According to rev-vdW-DF2, CH$_{3}$OH* dissociation to CH$_{3}$* + OH* on Ru(0001) with 0.6 p-cymene/nm² preadsorbed (1.59 nm² cell, cymene: p-cymene) has a carbon-oxygen distance in the activated complex (bond being broken) of 2.21 Å, an absolute value of the transition-state imaginary frequency, frozen slab of 432 cm-1, a net Bader charge of the adsorbate at the transition state of -0.38 e and a ΔE$_{ZPE}$‡ for the forward reaction of -0.17 eV.